{"compound": "AlCo2Pr2", "space_group": "#15", "method": "DFT-r2SCAN", "bulk modulus B_0 [GPa]": 66}
{"compound": "Ge3Te4", "space_group": "#166", "method": "r2SCAN, from the Fermi surface", "⟨ω_p⟩ (r2SCAN) [eV]": 4.47}
{"compound": "antiperovskite BiCa3N", "space_group": "#221", "method": "perturbation theory (r2SCAN)", "optical dielectric constant (AMSET input)": 9.7}
{"compound": "ScGeSbTe4", "space_group": "Pnma", "system": "temperature: 300", "method": "DFT-r2SCAN", "c-axis lattice thermal conductivity at room temperature from the Boltzmann transport equation with r2SCAN [W m⁻¹ K⁻¹]": 0.82}